Computed values

Within r²SCAN and HSE06, Dy$_{2}$Cu(SO$_{4}$)$_{2}$(TeO$_{3}$)$_{2}$ [No. 2] is found to have a high-frequency dielectric constant of 3.31, a lattice contribution to the static dielectric constant of 5.86, a refraction index of 1.82, a birefringence Δn of 0.116, a normal-incidence reflectivity from ε$_{∞}$ of 0.084 and an electronic part of the polarisability (α$_{el}$) of 29.0 Å³ per formula unit.

Within hybrid DFT (HSE06), BaTiF$_{5}$ [No. 15] is found to have a high-frequency dielectric constant of 2.07, a refraction index of 1.44, a birefringence Δn of 0.016, a normal-incidence reflectivity from ε$_{∞}$ of 0.032 and an electronic part of the polarisability (α$_{el}$) of 8.16 Å³ per formula unit.

Within DFT (r2SCAN), KNaLaTaO$_{5}$ [No. 129] is found to have a high-frequency dielectric constant of 3.29, a lattice contribution to the static dielectric constant of 9.70, a refraction index of 1.81, a birefringence Δn of 0.060, a normal-incidence reflectivity from ε$_{∞}$ of 0.084 and an electronic part of the polarisability (α$_{el}$) of 14.4 Å³ per formula unit.

Within hybrid DFT (HSE06), layered perovskite RbLaTa$_{2}$O$_{7}$ is found to have a high-frequency dielectric constant of 3.64, a refraction index of 1.91, a birefringence Δn of 0.106, a normal-incidence reflectivity from ε$_{∞}$ of 0.097 and an electronic part of the polarisability (α$_{el}$) of 18.8 Å³ per formula unit.